According to scalar-relativistic r2SCAN, an isolated neutral Ar–La atom pair (lowest state found, φ defined by V(r) = (Z_1Z_2e²/4πε_0r)φ(r)) (remark: not checked against measurements; r2SCAN's free La atom has a configuration that isn't the lowest in CCSD(T)) has a screening function (2.8 Å apart) of 5.19e-05, a screening function (3 Å apart) of 2.57e-05, a screening function (3.25 Å apart) of 1.11e-05 and a screening function (3.5 Å apart) of 5.06e-06.
According to scalar-relativistic r2SCAN, an isolated neutral Ca–W atom pair (lowest state found, φ defined by V(r) = (Z_1Z_2e²/4πε_0r)φ(r)) (remark: not checked against measurements; lacks spin-orbit coupling, which matters here) has a screening function (1 Å apart) of 0.00656, a screening function (1.1 Å apart) of 0.00460, a screening function (1.2 Å apart) of 0.00325, a screening function (1.3 Å apart) of 0.00228, a screening function (1.4 Å apart) of 0.00156 and a screening function (1.5 Å apart) of 0.00104.
At the scalar-relativistic r2SCAN level, an isolated neutral La–Ir atom pair (lowest state found, φ defined by V(r) = (Z_1Z_2e²/4πε_0r)φ(r)) (remark: not checked against measurements; r2SCAN's free La atom has a configuration that isn't the lowest in ωB97M-V; lacks spin-orbit coupling, which matters here) shows a screening function (1.1 Å apart) of 0.00338, a screening function (1.2 Å apart) of 0.00223, a screening function (1.3 Å apart) of 0.00144, a screening function (1.4 Å apart) of 0.000892, a screening function (1.5 Å apart) of 0.000509 and a screening function (1.6 Å apart) of 0.000242.
According to scalar-relativistic r2SCAN, an isolated neutral B–Br atom pair (lowest state found, φ defined by V(r) = (Z_1Z_2e²/4πε_0r)φ(r)) (remark: not checked against measurements) has a screening function (0.9 Å apart) of 0.0207, a screening function (1 Å apart) of 0.0140, a screening function (1.1 Å apart) of 0.00881, a screening function (1.2 Å apart) of 0.00495, a screening function (1.3 Å apart) of 0.00215 and a screening function (1.4 Å apart) of 0.000156.
At the scalar-relativistic r2SCAN level, an isolated neutral Cl–Tl atom pair (lowest state found, φ defined by V(r) = (Z_1Z_2e²/4πε_0r)φ(r)) (remark: not checked against measurements; lacks spin-orbit coupling, which matters here) shows a screening function (1.6 Å apart) of 0.000833, a screening function (1.8 Å apart) of 0.000157, a screening function (2 Å apart) of -0.000222 and a screening function (2.2 Å apart) of -0.000429.
At the scalar-relativistic r2SCAN level, an isolated neutral Te–I atom pair (lowest state found, φ defined by V(r) = (Z_1Z_2e²/4πε_0r)φ(r)) (remark: not checked against measurements) shows a screening function (1.4 Å apart) of 0.00240, a screening function (1.5 Å apart) of 0.00177, a screening function (1.6 Å apart) of 0.00128, a screening function (1.8 Å apart) of 0.000607, a screening function (2 Å apart) of 0.000217 and a screening function (2.2 Å apart) of 3.26e-06.
According to scalar-relativistic r2SCAN, an isolated neutral F–Au atom pair (lowest state found, φ defined by V(r) = (Z_1Z_2e²/4πε_0r)φ(r)) (remark: not checked against measurements) has a screening function (0.25 Å apart) of 0.167, a screening function (0.3 Å apart) of 0.129, a screening function (0.35 Å apart) of 0.101, a screening function (0.4 Å apart) of 0.0802, a screening function (0.45 Å apart) of 0.0647 and a screening function (0.5 Å apart) of 0.0524.
According to scalar-relativistic r2SCAN, an isolated neutral Li–Ti atom pair (lowest state found, φ defined by V(r) = (Z_1Z_2e²/4πε_0r)φ(r)) (remark: not checked against measurements; r2SCAN's free Ti atom has a configuration that isn't the lowest in CCSD(T)) has a screening function (1.8 Å apart) of 0.00153, a screening function (2 Å apart) of 0.000136 and a screening function (2.2 Å apart) of -0.000888.
According to scalar-relativistic r2SCAN, an isolated neutral Tc–Os atom pair (lowest state found, φ defined by V(r) = (Z_1Z_2e²/4πε_0r)φ(r)) (remark: not checked against measurements; r2SCAN's free Tc atom has a configuration that isn't the lowest in CCSD(T); lacks spin-orbit coupling, which matters here) has a screening function (1.8 Å apart) of -8.53e-05 and a screening function (2 Å apart) of -0.000150.
According to scalar-relativistic r2SCAN, an isolated neutral Mn–Zr atom pair (lowest state found, φ defined by V(r) = (Z_1Z_2e²/4πε_0r)φ(r)) (remark: not checked against measurements; r2SCAN's free Zr atom has a configuration that isn't the lowest in CCSD(T)) has a screening function (0.9 Å apart) of 0.0104, a screening function (1 Å apart) of 0.00669, a screening function (1.1 Å apart) of 0.00427, a screening function (1.2 Å apart) of 0.00264, a screening function (1.3 Å apart) of 0.00153 and a screening function (1.4 Å apart) of 0.000808.
At the scalar-relativistic r2SCAN level, an isolated pair of neutral Ru and W atoms (lowest electronic state found, the interaction energy over the bare nuclei's repulsion) (remark: not checked against measurements) shows a screening function (0.35 Å apart) of 0.0807, a screening function (0.4 Å apart) of 0.0631, a screening function (0.45 Å apart) of 0.0494, a screening function (0.5 Å apart) of 0.0386, a screening function (0.6 Å apart) of 0.0246 and a screening function (0.7 Å apart) of 0.0164.
According to scalar-relativistic r2SCAN, an isolated neutral Be–Al atom pair (lowest state found, φ defined by V(r) = (Z_1Z_2e²/4πε_0r)φ(r)) (remark: not checked against measurements) has a screening function (1.2 Å apart) of 0.0186, a screening function (1.3 Å apart) of 0.0142, a screening function (1.4 Å apart) of 0.0104, a screening function (1.5 Å apart) of 0.00710, a screening function (1.6 Å apart) of 0.00445 and a screening function (1.8 Å apart) of 0.000957.